r²SCAN run on W2Pt3 (I4/mmm) finished: lowest optical phonon at the zone centre (negative if imaginary) = 60.36 cm⁻¹